Simulation summary

Calculations on Ga diffusion along the Rh(111)/Ti-terminated TiN(111) coincidence interface (16:13 lattice match, 13.9° rotation, strains of -0.4% and -0.4% in TiN) with PBEsol (remark: the same calculation in r2SCAN missed its lab check; an idealized interface; metastable, as the host can rebuild around the defect) yield a migration barrier of the pair of substitutional Ga and a vacancy on Rh sites (along [-101]) of 2.00 eV and a migration barrier of the pair of substitutional Ga and a vacancy on Rh sites (along [1-21]) of 2.00 eV.